1. Ruddlesden–Popper Sr3Ti2O7 (space group I4/mmm), Bi substituting for Sr (12-fold site), 1 in 6: HSE theoretical gap between filled and empty levels 0.000 eV
2. SnGeN2 (space group Ima2), Bi_{Sn}, 1 in 8: HSE theoretical gap between filled and empty levels 0.000 eV